DFT results

Q: What does r2SCAN+SOC give for hexagonal TiFeSb (#186) (remark: doubtful)?
A: The net moment is 0.40 μB per atom.

Task: estimate the MS-PBEl result for rhombohedral Ba₃Cr₂O₈ (#166) (+2.25% biaxial strain in (101̄0), no Poisson relaxation).
Answer: net moment 0.15 μB per atom

Task: estimate the PBEsol result for Co3RuAg6Cu6 (Pm).
Answer: net moment 0.33 μB per atom

Q: What does PBEsol give for monoclinic MnPt₂Pd₈ (#12) (magnetic moments reversed on every other (001) plane)?
A: The net moment is 0.00 μB per atom.

Task: estimate the optB86b-vdW result for tetragonal Mn₄NO (#109) (remark: not the ground state).
Answer: net moment 1.36 μB per atom

Task: estimate the WC result for CsRb2RhO4 (I-4m2).
Answer: net moment 0.25 μB per atom

Task: estimate the MS-B86bl result for cubic Ta₃Ni (#223) (fixed Ta₃Pd cell).
Answer: net moment 0.00 μB per atom

Task: estimate the r2SCAN result for orthorhombic Ti₂Mo₅Co (#47) (uniaxially strained by +3% along [100], zero transverse strain).
Answer: net moment 0.15 μB per atom

Task: estimate the r2SCAN+SOC result for tetragonal Sc₂Ti₂CdSb (#107).
Answer: net moment 0.61 μB per atom

Task: estimate the r2SCAN result for pyrite-type MnTe₂.
Answer: net moment 1.65 μB per atom

Task: estimate the LDA result for UFeS3 (Cmcm) (+2.4% uniaxial strain along [001]).
Answer: net moment 0.40 μB per atom

Q: What does PBEsol give for rhombohedral Mn₃TeO₆ (#148)?
A: The net moment is 1.50 μB per atom.

Task: estimate the EV93 result for Fe3B (Pnma).
Answer: net moment 1.51 μB per atom

Q: What does PBEsol give for Co2Pt2NiAl5 (Amm2) (+2.4% uniaxial strain along [010], other dimensions held)?
A: The net moment is 0.05 μB per atom.

Task: estimate the r2SCAN+D3(BJ) result for rhombohedral TiReS₃Se (#160).
Answer: net moment 0.12 μB per atom

Q: What does r2SCAN give for tetragonal MoCrIr₆ (#123) (uniaxial strain ∥ [100]: -3%)?
A: The net moment is 0.27 μB per atom.